{"formula": "LaPtCu4", "sg": "F-43m", "xc": "DFT (PBEsol)", "remark": "without LO-TO splitting", "highest zone-center phonon [cm⁻¹]": 272}
{"formula": "NbW", "sg": "Fd-3m", "case": "-3% uniaxial strain along [001], other dimensions held", "xc": "r2SCAN meta-GGA", "remark": "without LO-TO splitting", "highest zone-center phonon [cm⁻¹]": 265}